Calculated properties

At the PBE+D3(BJ) level, Mo2Se3Te [P-3m1] shows an energy measured from that of the P3m1 ordering with an unlike-pair fraction of 6% of 1.081 meV/atom.